Calculations on an extra Sc atom in organosilicate glass (SiCOH) with two methyl groups to three Si (charge +1, mean over cells' lowest sites) with r2SCAN (remark: the glass is a bond-switching model) yield a Bader charge of Sc of 2.08 e and a net spin moment of 0.0 μB.

Calculations on cleavage through a sheet of Sc on Ga sites in the (10-10) plane of GaN (P63mc) (wurtzite structure, 1.51 Sc per nm² or 1 per 4 primitive cells of the plane, neutral cell, cut between atomic planes 1.84 Å apart, with Ga and N outermost on both sides, with Sc in the crystal before cleaving) with r2SCAN yield a Bader charge of Sc of 1.89 e, a shortest Sc-N distance of 2.057 Å and an expansion normal to the sheet of 0.06 Å.